Simulation summary

When the removal of one surface atom as SiCl4(g) on H-terminated Si(111) (one H per top Si atom) with 5.2 H per nm² replaced by Cl (1.15 nm² cell) is calculated with HSE06//r2SCAN+rVV10 (remark: not checked against measurements; an upper bound), the lowest removal energy found among the sites, with any ligands supplied by the surface is 6.33 eV.